Computed values

PBEsol on r2SCAN geometries predicts that a Zn$_\text{Ru}$ center in AlRu (Pm$\bar{3}$m) (Δμ$_{i}$ ≤ 0 and vacancy E$_{f}$ ≥ 0 as the only bounds on the rich limits, no limits from other compounds) (remark: not checked against measurements) has an E$_{sol}$(Zn), Ru-rich, μ_Zn = E$_{bulk}$(Zn) of 0.42 eV and an E$_{sol}$(Zn), Al-rich, μ_Zn = E$_{bulk}$(Zn) of -0.84 eV.
RPBE//rev-vdW-DF2 gives CH$_{3}$N(CH$_{2}$)CHC(CH$_{2}$)O adsorbed at the Ni-terminated (100) face of δ-Ni$_{2}$Si, with axes b < a < c (remark: the same calculation in rev-vdW-DF2 missed its lab check) an energy of formation from CH$_{4}$(g), H$_{2}$O(g), NH$_{3}$(g) and H$_{2}$(g) of 7.37 eV.
r2SCAN + T-matrix and Boltzmann transport gives a F$_\text{As}$ center in zinc blende InAs (q = +2, F relaxed off-site, no electron–phonon scattering) (remark: this method missed its lab check on dopants that give free carriers; the defect's scattering is probably a little low; the host's gap nearly or wholly closes in this functional; rough, as a distortion around the defect is nearly unstable) a defect density required to reduce the lattice thermal conductivity by 10% at 300 K of 1.4e+18 per cm³ and a defect density required to reduce the lattice thermal conductivity by 50% at 300 K of 2.8e+19 per cm³.
HSE06-D3(BJ)//r2SCAN+rVV10 gives the reaction Zn(CH3)2* → Zn(CH3)2(g) at the added Zn atom (originally bonded to 5 F) on ZnF$_{2}$(110) plus one ZnF$_{2}$ unit (lateral cell area of 1.65 nm²) (remark: not checked against measurements; a state may be metastable) a desorption energy of the etching product of 0.82 eV.